| formula | case | method | remark | vertical ionization energy [eV] | adiabatic ionization energy [eV] | vertical electron affinity [eV] | adiabatic electron affinity [eV] | anion vertical detachment energy [eV] |
|---|---|---|---|---|---|---|---|---|
| gaseous Zr(OiPr) | name: isopropoxozirconium | ωB97M-V//ωB97X-D3(BJ) | not checked against measurements | 5.95 | 5.90 | 0.18 | 0.33 | 0.46 |